Computed values

Crystal  Space group  Theory  Bulk modulus [GPa]
Pr4SbSe3  No. 65  r2SCAN+rVV10  74
palladium gold selenide (Pd16AuSe31)  No. 1  r2SCAN  53